First-principles data

- GaN, gallium-site tellurium (TeGa), sublattice concentration 1/18: PBEsol+D3(BJ) cell spin magnetic moment 0.926 μ_B, largest local spin magnetic moment μ_spin 0.190 μ_B
- O₂Si in P6₃22, silicon-site niobium (NbSi), sublattice concentration 1/12: DFT-PBEsol cell spin magnetic moment 1 μ_B, largest local spin magnetic moment μ_spin 0.507 μ_B
- Cu₂S₃Si in Cmc2₁, silicon-site cobalt (CoSi), doped with 16.7% cobalt: DFT-r2SCAN (remark: doubtful: the moment doesn't fit the electron count, so bands are partly filled on this k-mesh) cell spin magnetic moment 2.369 μ_B, largest local spin magnetic moment μ_spin 2.099 μ_B
- FePd₁₂Ti₃ in P-6m2, neutral titanium vacancy (VTi) (site 1 of 2), 48-site supercell: DFT-r2SCAN (remark: doubtful) cell spin magnetic moment 12.64 μ_B
- Na3LuCl6 in R3, neutral Cl vacancy (site 1 of 2), 30-atom cell: r2SCAN+D4 cell spin magnetic moment 1 μ_B, largest local spin magnetic moment μ_spin 0.121 μ_B
- Al₂GeO₉Ti₂ in C2/m, oxygen-site phosphorus (PO) (site 3 of 7), sublattice concentration 1/18: DFT-PBEsol (remark: doubtful) cell spin magnetic moment 0.500 μ_B, largest local spin magnetic moment μ_spin 0.215 μ_B
- Cd3Zn3S4Te2 in P3m1, Ag substituting for Zn (site 3 of 3), 1 in 12: DFT-PBEsol (remark: doubtful: the moment doesn't fit the electron count, so bands are partly filled on this k-mesh) cell spin magnetic moment 0.545 μ_B, largest local spin magnetic moment μ_spin 0.083 μ_B
- LaO₄Ta in Cmc2₁, tantalum-site iridium (IrTa), sublattice concentration 1/4: AM05 cell spin magnetic moment 1.999 μ_B, largest local spin magnetic moment μ_spin 1.026 μ_B
- MnO₄Pd in P2₁/c, palladium-site platinum (PtPd), sublattice concentration 1/6: DFT-r2SCAN cell spin magnetic moment 0.000 μ_B, largest local spin magnetic moment μ_spin 2.529 μ_B
- MoSe₄V in Pmma, neutral selenium on the vanadium site (Se_V), 24-site supercell: DFT-HSE06 (remark: doubtful) cell spin magnetic moment 2.52 μ_B
- ordered In₀.₅Al₀.₅N in Pm, nitrogen-site carbon (CN) (site 2 of 8), doped with 6.25% carbon: DFT-r2SCAN (remark: doubtful: the k-mesh, or the interpolation on it, may be too coarse) cell spin magnetic moment 0.498 μ_B, largest local spin magnetic moment μ_spin 0.180 μ_B
- Cl₇KMo₂O₂ in C2/c, chlorine-site fluorine (FCl) (site 4 of 4), sublattice concentration 1/14: DFT-r2SCAN cell spin magnetic moment 4 μ_B, largest local spin magnetic moment μ_spin 0.475 μ_B
- Br₆Fr₂Pd in Fm-3m, neutral francium vacancy (VFr), 36-site supercell: DFT-HSE06 (remark: doubtful) cell spin magnetic moment 1 μ_B
- I₅Li₂Mn in Cm, neutral iodine vacancy (VI) (site 1 of 4), 32-site supercell: r2SCAN+rVV10 cell spin magnetic moment 17 μ_B, largest local spin magnetic moment μ_spin 4.368 μ_B
- wurtzite-derived MoN₄Zn₃, nitrogen-site silicon (SiN) (site 2 of 3), sublattice concentration 1/16: DFT-PBEsol cell spin magnetic moment 1 μ_B, largest local spin magnetic moment μ_spin 0.204 μ_B
- I₆KScTl₂ in R3, neutral copper interstitial defect (Cuᵢ), 30-site supercell: optB88-vdW cell spin magnetic moment 1 μ_B, largest local spin magnetic moment μ_spin 0.308 μ_B
- AsGa₂In₂P₃ in Pm, indium-site lead (PbIn) (site 1 of 4), sublattice concentration 1/8: DFT-PBEsol (remark: doubtful) cell spin magnetic moment 0.301 μ_B, largest local spin magnetic moment μ_spin 0.045 μ_B
- AsGa₄P₂Sb in Pm, neutral gallium on the arsenic site (GaAs), 32-site supercell: DFT-PBEsol (remark: doubtful) cell spin magnetic moment 0.146 μ_B, largest local spin magnetic moment μ_spin 0.015 μ_B
- okayamalite (B₂Ca₂O₇Si), calcium-site yttrium (YCa), sublattice concentration 1/8: HLE17 cell spin magnetic moment 0.994 μ_B, largest local spin magnetic moment μ_spin 0.582 μ_B
- beta-CSi, silicon-site gold (AuSi), sublattice concentration 1/27: DFT (LDA) (remark: doubtful) cell spin magnetic moment 0.002 μ_B, largest local spin magnetic moment μ_spin 0.000 μ_B
- Br₃CaK in R-3, neutral bromine on the calcium site (BrCa), 30-site supercell: DFT-PBEsol cell spin magnetic moment 3 μ_B, largest local spin magnetic moment μ_spin 0.986 μ_B
- ordered Hf₀.₂₅Zr₀.₇₅O₂ in Cm, neutral zirconium vacancy (VZr) (site 3 of 3), 36-site supercell: r2SCAN+rVV10 cell spin magnetic moment 2 μ_B, largest local spin magnetic moment μ_spin 0.623 μ_B
- MgCoCuO4 in Imma, neutral Co vacancy, 28-atom cell: AM05 (remark: doubtful: the moment doesn't fit the electron count, so bands are partly filled on this k-mesh) cell spin magnetic moment 7.123 μ_B, largest local spin magnetic moment μ_spin 0.831 μ_B
- Cu2FeSnS4 in I-42m, Cd substituting for Cu, 1 in 8: DFT-r2SCAN (remark: not the ground state) cell spin magnetic moment 15.05 μ_B, largest local spin magnetic moment μ_spin 3.269 μ_B
- BiFeAl2O6 in R3, neutral O vacancy (4-fold site), 40-atom cell: TASK (remark: not the ground state) cell spin magnetic moment 18 μ_B, largest local spin magnetic moment μ_spin 4.103 μ_B
- In7GaAsSb7 in P1, neutral In vacancy (site 5 of 7), 48-atom cell: BEEF-vdW (remark: doubtful: the moment doesn't fit the electron count, so bands are partly filled on this k-mesh) cell spin magnetic moment 0.616 μ_B, largest local spin magnetic moment μ_spin 0.050 μ_B
- 2H-WTe2 in P63/mmc, Ru substituting for W, 25% Ru: LC-ωPBE (remark: doubtful) cell spin magnetic moment 0.250 μ_B, largest local spin magnetic moment μ_spin 0.232 μ_B
- Al₂Cu₃GaSe₆ in C2, aluminum-site tin (SnAl) (site 1 of 3), sublattice concentration 1/8: PBEsol+D3(BJ) (remark: doubtful) cell spin magnetic moment 0.331 μ_B, largest local spin magnetic moment μ_spin 0.042 μ_B
- Cl₅CoCs₃ in I4/mcm, neutral copper interstitial defect (Cuᵢ), 36-site supercell: DFT-r2SCAN cell spin magnetic moment 11 μ_B, largest local spin magnetic moment μ_spin 2.537 μ_B
- cristobalite-type GeO₂ in P4₁2₁2, germanium-site lithium (LiGe), sublattice concentration 1/8: DFT-r2SCAN cell spin magnetic moment 1 μ_B, largest local spin magnetic moment μ_spin 0.398 μ_B
- Bi6MoO12 in R-3, P substituting for O (next to 2 Bi), 1 in 24: DFT-PBEsol cell spin magnetic moment 1 μ_B, largest local spin magnetic moment μ_spin 0.409 μ_B
- Co₁₁Ir₃ in P-6m2, cobalt-site gold (AuCo) (site 5 of 6), doped with 2.27% gold: DFT-r2SCAN (remark: doubtful: differences from other cells or methods may come from unequal k-meshes, smearings or other settings) cell spin magnetic moment 82.73 μ_B